DFT results

r2SCAN+rVV10 run on isolated slab with 6 metal-atom layers built from bulk P21/c ZrO2 in the (001) orientation, 2×1 in-plane supercell, bare slab, 1 Al replacing Zr plus 1 F replacing O in a 54 Å² cell, dopants one cation layer below the surface (remark: not checked against measurements) finished: solution energy (taking up corundum and HF and giving off monoclinic ZrO2 and H2O) = -0.396 eV per Al, change on doping in the vacuum-level step (face near the dopants minus far face) = -0.04 eV